a Ga vacancy with added 2 H near the interface of Al2O3 on GaN(0001), 0.8 Å into the GaN from interface 1, the Ga face, (0001), of GaN against Al2O3 by TASK (remark: one site in one model; includes a wider rearrangement of the stack; the same calculation in HSE06 missed its lab check) -> +5/+4 trap level above the GaN valence band edge 0.19 eV, +4/+3 trap level above the GaN valence band edge 0.14 eV, +3/0 trap level above the GaN valence band edge 0.33 eV, +3/-1 trap level above the GaN valence band edge 0.36 eV
N dangling bond backed by three Ga, with the N replaced by Se, near the Si$_3$N$_4$/polar GaN interfaces, d = 1.1 Å into GaN, interface 2: N-polar GaN(000-1)/Si$_3$N$_4$ by r2SCAN (remark: one site in one model; the defect moves or rebonds away from this site; its depth differs with its charge; the same calculation in HSE06 missed its lab check) -> +2/0 trap level above the GaN valence band edge 0.81 eV
near-interface V_N–H defect in the HfO$_2$/GaN(0001) stack, d = 1.5 Å into GaN, interface 1: Ga-polar GaN(0001)/HfO$_2$ by r2SCAN (remark: one site in one model; one charge is only metastable; includes a wider rearrangement of the stack; its depth differs with its charge; the same calculation in HSE06 missed its lab check) -> 0/-1 trap level above the GaN valence band edge 2.78 eV, 0/-2 trap level above the GaN valence band edge 2.70 eV, -1/-2 trap level above the GaN valence band edge 2.61 eV
oxygen vacancy near the interface of (0001)-oriented GaN with Al$_2$SiO$_5$, depth 3.3 Å in a-Al$_2$SiO$_5$ from interface 2 (N-face GaN (000-1) against Al$_2$SiO$_5$), site coordinated by 1 Al and 1 Si by TASK (remark: one site in one model; a metastable level in HSE06; a nearby site is lower; a lower state of another sort isn't counted; includes a wider rearrangement of the stack; a lower structure may be missing; the same calculation in HSE06 missed its lab check) -> +2/+1 trap level above the GaN valence band edge 2.92 eV
an O vacancy with added 2 H near the interface of SiO2 on the polar faces of GaN, 2.5 Å into the amorphous SiO2 from interface 1, the Ga face, (0001), of GaN against SiO2 by HISS (remark: one site in one model; the defect moves or rebonds away from this site; the same calculation in HSE06 missed its lab check) -> +2/0 trap level above the GaN valence band edge 2.40 eV